Calculated properties

* amorphous InGaZnO4 generated with a cooling rate of 3 K/ps, O atom (bonded to 1 In, 1 Ga and 1 Zn; 3.18 Å from the defect) at an O vacancy (charge +2; the missing O was bonded to 3 In and 1 Zn; nearest metals In at 2.2 Å, In at 2.3 Å, In at 2.6 Å, Zn at 2.7 Å and Ga at 3.1 Å): r2SCAN (remark: not checked against measurements; a learned potential made the glass; without the cell's charged background, about 0.2 eV higher per unit of positive charge; with the core hole its sign may differ) O 1s binding energy shift without final-state effects, relative to the O average in the defect-free film -0.14 eV, change in the atom's initial-state O 1s binding energy on introducing the defect 0.01 eV